Calculated properties

formula & space group & system & method & remark & result \\
\hline
B diffusion along the Σ7 (321)[-111] symmetric tilt grain boundary in bcc W & - & - & PBEsol & the same calculation in r2SCAN missed its lab check & boron interstitial migration energy in the [$\bar{1}$11] direction 0.88 eV; boron interstitial migration energy in the [1$\bar{4}$5] direction 4.37 eV \\
GaN(0001) at θ(Cl) = 0.75 ML with respect to top-layer Ga & - & reaction Ga(CH3COO)* + Cl* + CH3COOH(g) → Ga(CH3COO)2* + HCl(g) at a top Ga atom (originally bonded to 3 N and 2 Cl), simulation cell with a 1.05 nm² cross-section parallel to the surface & rev-vdW-DF2//r2SCAN+rVV10 & not checked against measurements; a state may be metastable; the polar slab has an unscreened field & ligand-uptake reaction energy 2.99 eV \\
(CH$_{3}$)$_{3}$CNH$_{2}$ adsorbed on C$_{2}$H$_{5}$-precovered Ru(0001) with 4.9 C$_{2}$H$_{5}$ per nm² & - & 1.02 nm² of surface per periodic cell & rev-vdW-DF2 & the layer rearranges into a higher form than its reference, and a lower one may exist; the layer has a lower arrangement that the search missed; the search may have missed a lower arrangement of the layer & Bader charge on the adsorbate (net) 0.09 e; adsorption-induced work function shift Δφ -0.33 eV; maximum harmonic vibrational wavenumber of the adsorbate 3389 cm-1 \\
Zn-Te hydrolysis step in acidic wet etching of ZnTe (modeled by the Zn(OH)(H$_{2}$O)$_{2}$-TeH cluster) with aqueous H$_{3}$O⁺ & - & extra explicit H2O: 3, etchant: 1 mol/L, reaction type: hydrolysis & r2SCAN-D4/SMD//B3LYP-D4 & this method missed its lab check; includes the metal's uptake of water; the metal may hold too few waters & relative Gibbs energy of the pre-reactive complex (25 °C, separated reactants as zero) -39.9 kJ/mol; Gibbs energy of activation Δ‡G from separated reactants (zinc–tellurium bond cleavage, T = 25 °C) 3.8 kJ/mol; relative Gibbs energy of the post-reaction complex (25 °C, separated reactants as zero) -18.4 kJ/mol \\
single F atom on a pristine freestanding 1H-MoS$_{2}$ monolayer & - & in its as-landed position & rev-vdW-DF2 on r2SCAN+rVV10 geometries & - & M$_{tot}$ (spin) 1 μ_B \\
amorphous Ga-Zn-O with Ga:Zn = 1:1 & - & O atom (bonded to 2 Ga and 2 Zn; 3.10 Å from the defect) at an O vacancy holding two H (charge +2; as one H on metal and a hydroxyl; the missing O was bonded to 2 Ga and 1 Zn; nearest metals Ga at 1.7 Å, Ga at 1.9 Å, Zn at 2.3 Å, Zn at 2.7 Å and Ga at 3.4 Å) & HSE06 on r2SCAN geometries & such values missed their lab check; a learned potential made the glass; the sign means little, as η is near 1 & C_Q(¹⁷O) -2.88 MHz \\
hexagonal La$_{2}$O$_{3}$ & P$\bar{3}$m1 & oxygen self-interstitial complexed with a hydrogen interstitial (O$_{\mathrm{i}}$–H$_{\mathrm{i}}$), charge +1, at a 6-fold site of O, C1 symmetry, atom: the defect's H, with 1 O and 3 La as neighbours & r²SCAN & - & H···O distance to the nearest acceptor that the O–H bond points toward 2.05 angstrom; R(O···O) to the nearest acceptor faced by the O–H group 3.02 angstrom; θ(O-H...O) to the closest acceptor in front of the O-H bond 175 degrees \\
fluorinated anatase TiO$_{2}$ (001) with terminal F at 4.7 atoms per nm² & - & etch step HF(g) → F (on 1 Ti) + H (on 1 O), with the surface's Ti-F formed (HF splitting its H-F bond, starting over Ti and O), simulation cell with a 1.28 nm² cross-section parallel to the surface & RPBE//r2SCAN+rVV10 & not checked against measurements & energy barrier from the adsorbed state 0.29 eV; transition-state energy vs. reactants at infinite separation 0.38 eV; E$_{a}$,rev 0.45 eV; overall barrier height, max(E$_{j}$ − E$_{i}$) for state j after state i 0.38 eV \\
amorphous In-Ga-O with In:Ga = 1:5 & - & O atom (bonded to 2 In and 2 Ga at 1.89 to 2.29 Å), pristine, quenched model 6 & r²SCAN & such values missed their lab check; a learned potential made the glass & C_Q(¹⁷O) -2.07 MHz; quadrupolar asymmetry parameter η$_{Q}$ 0.82 \\
α-cristobalite SiO$_{2}$(101) surface with a coverage of 4.9 Cl/nm² & - & etch step (*O)2SiCl2 + HCl(g) + H2O(g) → (*O)SiCl3 + *OH + H2O(g) (HCl breaking the Si-O back bond, with H2O as the proton's relay; once the site has reacted with 1 HCl), computational cell spanning 1.63 nm² in the surface plane & r2SCAN+rVV10 & so low a frequency is only rough & lower-bound value of the transition structure's imaginary frequency 94 cm-1 \\
SiH$_{2}$Cl$_{2}$* on CoSi$_{2}$(111) (Si-terminated) with 5.4 Co per nm² pre-adsorbed & - & 1.12 nm² of surface per periodic cell & rev-vdW-DF2 & an adsorbed state may be short-lived; it may split as it lands & Bader charge on the adsorbate (net) -0.18 e; adsorption-induced work function shift Δφ 0.47 eV; maximum harmonic vibrational wavenumber of the adsorbate 1832 cm-1 \\
sandwich of non-crystalline SiO$_{2}$ between molybdenum (110) slabs enriched in oxygen by 1.8 atoms per nm² & - & Mo atom (bonded to 1 F at 2.14 Å and 9 Mo at 2.64 to 3.15 Å; bonded to the added F; in the electrode's outer plane) at interstitial F (1.7 Å into the amorphous SiO2 from the electrode's outer plane) in a stack & LAK ΔSCF on r2SCAN geometries & atoms' shifts narrowly missed their lab check; one small model of the interface; the stack has a lower, rebuilt form & ΔE$_{B}$(Mo 3d) relative to the same atom in the defect-free system 0.26 eV \\